r2SCAN run on gold indium sulfide (AuIn5S8) in No. 216 finished: theoretical band gap = 0.1 eV
DD-r2SCANH with spin-orbit coupling run on O4SeTi in No. 7 finished: theoretical band gap = 4.5 eV
r2SCAN+rVV10 run on Cs2Rb2Te3S3 in P1 finished: theoretical band gap = 1.2 eV
HSE06 run on cubic perovskite O3SiSr finished: theoretical band gap = 4.8 eV